Task: estimate the PET-OMat-S (machine-learned potential) result for Al2As2La in P-3m1.
Answer: V/N 22.9 Å^3/atom